With BEEF-vdW, we obtain for the (110) facet of tetragonal MgAu2Bi (P4/mmm, No. 123) (9.7-Å-thick slab) a density of states within about 0.2 eV of the Fermi level of 0.339 states/eV per atom.

Calculations on As on the Pt site in trigonal Pt2Al3 (P-3m1, No. 164) (1 out of 18) with optB86b-vdW yield a density of states within about 0.4 eV of the Fermi level of 0.234 states/eV per atom.